With r2SCAN+rVV10, we obtain for monoclinic CdCe2Rb3S6 (C2/m, #12) a nearest neighbours (Ce–S) of 2.79 Å, a nearest neighbours (Cd–S) of 2.80 Å and a nearest neighbours (Rb–S) of 3.30 Å.